r²SCAN gives HfPt5Si (P4/mmm) a colour CIELAB (L*) of 80, a colour CIELAB (a*) of 4, a colour CIELAB (b*) of -3 and a colour CIELAB (C*) of 5.

r²SCAN gives Ce2AgO2S2 (P-3m1) a colour CIELAB (L*) of 59, a colour CIELAB (a*) of -4, a colour CIELAB (b*) of 0.00 and a colour CIELAB (C*) of 4.

r²SCAN gives CuAg2Au9 (P4/mmm) a colour CIELAB (L*) of 84, a colour CIELAB (a*) of 10, a colour CIELAB (b*) of 21 and a colour CIELAB (C*) of 23.

r2SCAN+rVV10 gives Ba2CaIr (Immm) a colour CIELAB (L*) of 69, a colour CIELAB (a*) of 5, a colour CIELAB (b*) of -3 and a colour CIELAB (C*) of 6.

r²SCAN predicts that Ba2IrCuGa6 (R-3m) has a colour CIELAB (L*) of 80, a colour CIELAB (a*) of -3, a colour CIELAB (b*) of 2 and a colour CIELAB (C*) of 3.

r²SCAN gives Sc3Zr5 (Cmmm) a colour CIELAB (L*) of 78, a colour CIELAB (a*) of 3, a colour CIELAB (b*) of 3 and a colour CIELAB (C*) of 4.

r²SCAN gives Pd3Au3In (R-3m) a colour CIELAB (L*) of 81, a colour CIELAB (a*) of 1, a colour CIELAB (b*) of 9 and a colour CIELAB (C*) of 9.

r²SCAN predicts that Ag3Zn2 (Immm) has a colour CIELAB (L*) of 90, a colour CIELAB (a*) of 2, a colour CIELAB (b*) of 9 and a colour CIELAB (C*) of 9.

r²SCAN predicts that ε-TiH2 (I4/mmm) has a colour CIELAB (L*) of 78, a colour CIELAB (a*) of 1, a colour CIELAB (b*) of 4 and a colour CIELAB (C*) of 4.

r²SCAN predicts that Ni8Ge2Sb (C2/m) has a colour CIELAB (L*) of 77, a colour CIELAB (a*) of 0.00, a colour CIELAB (b*) of 7 and a colour CIELAB (C*) of 7.

r²SCAN gives Cr2FeCo9 (P4/mmm) a colour CIELAB (L*) of 84, a colour CIELAB (a*) of 1, a colour CIELAB (b*) of 0.00 and a colour CIELAB (C*) of 1.

r²SCAN predicts that BaSrAgZn (Amm2) has a colour CIELAB (L*) of 81, a colour CIELAB (a*) of 5, a colour CIELAB (b*) of 6 and a colour CIELAB (C*) of 8.

r²SCAN gives Ba4PtSi3 (Pmm2) a colour CIELAB (L*) of 70, a colour CIELAB (a*) of 2, a colour CIELAB (b*) of -1 and a colour CIELAB (C*) of 2.

r²SCAN predicts that Nb2RhAu (P4/mmm) has a colour CIELAB (L*) of 83, a colour CIELAB (a*) of -1, a colour CIELAB (b*) of 8 and a colour CIELAB (C*) of 8.

r²SCAN predicts that BaLaPd4In2 (P-6m2) has a colour CIELAB (L*) of 71, a colour CIELAB (a*) of 3, a colour CIELAB (b*) of 4 and a colour CIELAB (C*) of 5.

r²SCAN gives double perovskite Ba2MgReO6 a colour CIELAB (L*) of 45, a colour CIELAB (a*) of 0.00, a colour CIELAB (b*) of -9 and a colour CIELAB (C*) of 9.

r²SCAN gives Mg3Ni2In7 (Cmmm) a colour CIELAB (L*) of 87, a colour CIELAB (a*) of 2, a colour CIELAB (b*) of 0.00 and a colour CIELAB (C*) of 2.

r²SCAN gives Ba4Mg (I4/mmm) a colour CIELAB (L*) of 76, a colour CIELAB (a*) of 2, a colour CIELAB (b*) of 5 and a colour CIELAB (C*) of 6.

r²SCAN gives Mg2Ag5Zn2 (P-6m2) a colour CIELAB (L*) of 91, a colour CIELAB (a*) of -1, a colour CIELAB (b*) of 9 and a colour CIELAB (C*) of 9.

r²SCAN predicts that Ag2Au5Sb (Cmmm) has a colour CIELAB (L*) of 86, a colour CIELAB (a*) of 1, a colour CIELAB (b*) of 9 and a colour CIELAB (C*) of 9.

r²SCAN predicts that Mg5Ag5Ga2 (C2/m) has a colour CIELAB (L*) of 89, a colour CIELAB (a*) of 0.00, a colour CIELAB (b*) of -1 and a colour CIELAB (C*) of 1.

r²SCAN predicts that Mg7InSn2 (I4/mmm) has a colour CIELAB (L*) of 84, a colour CIELAB (a*) of -1, a colour CIELAB (b*) of -4 and a colour CIELAB (C*) of 5.

r²SCAN predicts that ordered Ba0.5Ca0.5MgIn (P-3m1) has a colour CIELAB (L*) of 76, a colour CIELAB (a*) of 4, a colour CIELAB (b*) of -2 and a colour CIELAB (C*) of 5.

r²SCAN predicts that HfPd6Al5 (Immm) has a colour CIELAB (L*) of 77, a colour CIELAB (a*) of 1, a colour CIELAB (b*) of 1 and a colour CIELAB (C*) of 2.